compound & space group & system & functional & remark & result \\
\hline
baddeleyite (ZrO₂) & - & Sc-Ta pair (Sc_Zr–Ta_Zr), charge 0, atom: Sc with 7 O at 2.06 to 2.39 Å, part of the defect & PBEsol ΔSCF on r2SCAN geometries & such values missed their lab check, which had only other elements & core-level Sc 2p binding-energy shift (relative to Sc on Zr's site at charge -1) 0.24 eV \\
wurtzite GaN & - & Al-Sc pair (Al_Ga–Sc_Ga), charge 0, atom: Sc with 4 N at 2.06 to 2.07 Å, part of the defect & PBEsol ΔSCF on r2SCAN geometries & such values missed their lab check, which had only other elements & core-level Sc 2p binding-energy shift (relative to Sc on Ga's site at charge 0) 0.03 eV \\
monoclinic HfO2 & P21/c & Sc on Hf's site next to Zr on Hf's site, charge -1, atom: Sc with 7 O at 2.06 to 2.32 Å, part of the defect & PBEsol ΔSCF on r2SCAN geometries & such values missed their lab check, which had only other elements & core-level Sc 2p binding-energy shift (relative to Sc on Hf's site at charge -1) 0.02 eV \\
4H-SiC & - & O-Sc pair (O_C–Sc_Si), 4H polytype, charge +1, on the C site with 4 Si at 1.88 to 1.90 Å and the Si site with 4 C at 1.88 to 1.89 Å, atom: Sc with 4 C at 2.09 to 2.93 Å and 1 O at 2.12 Å, part of the defect & HSE06 ΔSCF on r2SCAN geometries & such values missed their lab check, which had only other elements & core-level Sc 2p binding-energy shift (relative to Sc on Si's site at charge -1) 1.59 eV \\